| compound | symmetry | system | method | remark | log10 of the helium solubility (atoms per host atom) at 100 °C | log10 of the helium solubility (atoms per host atom) at 400 °C | log10 of the helium solubility (atoms per host atom) at 800 °C |
|---|---|---|---|---|---|---|---|
| Pt | Fm-3m | helium in an interstitial position (He_i), under 1 bar of He, if no compound forms | RPBE on rescaled r2SCAN geometries | not checked against measurements; run without spin, though r2SCAN would give the crystal moments | -73.7 | -43.3 | -29.2 |